First-principles data

Task: estimate the r²SCAN on HSE06 geometries result for a substitutional Sc impurity at the Al site adjacent to a substitutional Ti impurity at the Al site in aluminium nitride (AlN) (charge 0, spin 1/2, about Cs symmetry, nucleus: Al with 4 N at 1.88 to 1.91 Å, 3.02 Å from the atom with the most spin) (remark: the isotropic part lacks core polarization).
Answer: ²⁷Al Fermi contact coupling A_iso 29.6 MHz and b(²⁷Al) = (A∥ − A_iso)/2 1.18 MHz

Q: What does r²SCAN on HSE06 geometries give for Cl on O's site next to Y on Al's site in alpha-Al2O3 (space group R-3c) (charge +2, spin 1/2, about C1 symmetry, nucleus: Al with 6 O at 1.84 to 1.96 Å, 1.93 Å from the atom with the most spin) (remark: the isotropic part lacks core polarization)?
A: The ²⁷Al Fermi contact coupling A_iso is -15.1 MHz and the b(²⁷Al) = (A∥ − A_iso)/2 is 1.31 MHz.